Computed values

| Formula | System | Theory | Remark | Result |
|---|---|---|---|---|
| clean TiN(100) | surface Ti atom (bonded to 5 N, and to N of the adsorbate; 0.1 Å below the adsorbate-free surface's top heavy atom; one of 2 alike) beside intact adsorbed N2H4, at a coverage of 0.86/nm² | r2SCAN ΔSCF on r2SCAN+rVV10 geometries | its lab check passed, but had no case like this; its calibration, in a metal, may not carry over; the hole is probably overscreened in this small cell | Ti 2p3/2 core-level binding energy (CLBE, Fermi-level reference, aligned to one measured peak) 454.86 eV |
| amorphous form of InGaZnO₄ | O atom (neighbours Ga at 1.86 Å (which has 4 O), Zn at 1.98 Å (4 O), Zn at 2.01 Å (3 O); 3.25 Å from the defect) at an O vacancy (charge +1; the missing O was bonded to 2 Ga and 2 Zn; nearest metals Ga at 1.6 Å, Zn at 1.9 Å, Zn at 2.4 Å, Ga at 2.4 Å and Zn at 3.5 Å) | LAK on r2SCAN geometries | a learned potential made the glass; this form is never the stable one in HSE06 | s contribution to the local spin moment in the PAW sphere 0.005 electrons; on-site p spin magnetisation within the PAW radius 0.049 electrons |
| slab model of the monoclinic HfO₂ (110) surface (P21/c, free-standing, 8 cation layers) | H₂O coverage of 3 per 38 Å² on each side | r2SCAN+rVV10 | the same calculation in HSE06 missed its lab check; sensitive to the arrangement of H; the k-mesh can miss a band edge | ionization energy from the bulk VBM averaged over both surfaces 6.12 eV |
| single Ru atom on free-standing 1L 1H-MoS₂ with one S vacancy in the upper face at ε = +2% (biaxial tension) | as adsorbed, incident from above, supercell with 80 atoms in the sheet | r2SCAN+rVV10 | - | absolute HOMO level on the vacuum scale, atom side -5.45 eV; absolute LUMO level on the vacuum scale, atom side -4.59 eV |